First-principles data

We ran r2SCAN meta-GGA on YAcAu2Si2 [P-3m1] and found that its enthalpy of formation is -0.91 eV/atom.